Calculated properties

Within DD-RSH-CAM, Zn3TeS2 in Cc is found to have a calculated fundamental gap at the DD-RSH-CAM level of 3.01 eV. The (1 0 1) surface of Sr₃Sc₂O₆ in I4/mmm, No. 139 (slab: large) was studied in the study of adsorption in HSE06 (starting from r2SCAN's structures), where its energy of adsorption of CO from the Heyd–Scuseria–Ernzerhof (HSE06) functional equals -0.80 eV. Pd₂Ta₅Mo₂N₆ in R3m, No. 160 (non-spin-polarized) was studied in r2SCAN+rVV10, where its calculated energy band gap equals 0.00 eV. Within r2SCAN, a neutral Al monovacancy (V_Al) in Ti₂W₂AlC₃ in P6₃/mmc, No. 194 (Al-rich conditions) is found to have a formation energy E_f of 1.70 eV. Within r2SCAN, Ca₄Ta₂O₉ in P3c1, No. 158 is found to have a G of 66 GPa and a Young's modulus (Y) of 171 GPa. Within r2SCAN, the (0 0 1) surface of Ir₆BeGa₄Al in P4mm, No. 99 is found to have a specific surface energy of 1.79 J m⁻². RhCu₉Al₈ in P2/c, No. 13 was studied in r2SCAN, where its average volume per atom equals 12.8 Å³ per atom. The (1 0 0) surface of BaV₂WO₆ in Amm2, No. 38 was studied in r2SCAN, where its VBM depth below vacuum equals 1.89 eV. The (0 0 1) surface of Mn₂Fe₃Ga₃ in Pmmm, No. 47 was studied in r2SCAN, where its specific surface energy equals 1.32 J m⁻². The (1 0 0) surface of Zr₃Re₂OsSi₂B in Amm2, No. 38 was studied in r2SCAN, where its specific surface energy equals 2.85 J m⁻². The (0 0 1) surface of Mg₉Zn₂O₁₀(OH)F in P2/m, No. 10 was studied in r2SCAN+rVV10, where its χ (semilocal DFT) equals 1.02 eV and its semi-local DFT ionization potential (IP) equals 5.26 eV. ZrNbSi₂SbSe in P4/nmm, No. 129 was studied in r2SCAN, where its Wulff-averaged surface energy equals 0.52 J m⁻², its largest {hkl} Wulff area fraction equals 76 %, its flatness of the equilibrium crystal habit equals 6.32, its elongation of the Wulff polyhedron equals 1, its sphericity of the Wulff shape equals 0.56 and its formation energy at a particle size of 5 nm equals -0.695 eV per atom.